O₂(ad) → 2 O(ad) on the hfac-precovered Ru(0001) surface, 1.3 hfac per nm² (1.59 nm² cell, hfac: hexafluoroacetylacetonate) was studied in harmonic transition-state theory on optB88-vdW//rev-vdW-DF2 (remark: the same calculation in rev-vdW-DF2 missed its lab check on clean surfaces' barriers; no saddle was found on the path), where its log10 of the backward rate constant in site⁻¹ s⁻¹ at 300 °C and unit coverages equals -21.3.